Simulation summary

With PBEsol on r²SCAN geometries, we obtain for dissolved Mn in hafnium metal (space group P6$_3$/mmc) (remark: the same calculation in r2SCAN missed its lab check) an equilibrium activation enthalpy of interstitial diffusion, with its most stable site as the zero of energy of 1.09 eV.

With optB86b-vdW on r²SCAN geometries, we obtain for dissolved Re in tantalum disilicide (space group P6$_2$22) (chemical potentials bounded by the elemental phases or spontaneous vacancy formation, competing compounds not considered) (remark: not checked against measurements) an activation energy for interstitial diffusion at equilibrium under Ta-rich conditions, referenced to the most stable site of 4.90 eV and an activation energy for interstitial diffusion at equilibrium under Si-rich conditions, referenced to the most stable site of 6.26 eV.

With RPBE on r²SCAN geometries, we obtain for dissolved Ru in iridium monosilicide (space group Pnma) (chemical potentials bounded by the elemental phases or spontaneous vacancy formation, competing compounds not considered) (remark: not checked against measurements) an activation energy for interstitial diffusion at equilibrium under Ir-rich conditions, referenced to the most stable site of 3.53 eV and an activation energy for interstitial diffusion at equilibrium under Si-rich conditions, referenced to the most stable site of 4.86 eV.

Calculations on dissolved Sc in tungsten mononitride (space group Pm-3m) (chemical potentials bounded by the elemental phases or spontaneous vacancy formation, competing compounds not considered) with RPBE on r²SCAN geometries (remark: not checked against measurements; this route is in doubt) yield an activation energy for interstitial diffusion at equilibrium under W-rich conditions, referenced to the most stable site of 6.87 eV and an activation energy for interstitial diffusion at equilibrium under N-rich conditions, referenced to the most stable site of 6.87 eV.